Simulation summary

MACE-MPA-0 (machine-learned potential) gives La2AgP2O (C2/m) a K_0 of 76 GPa.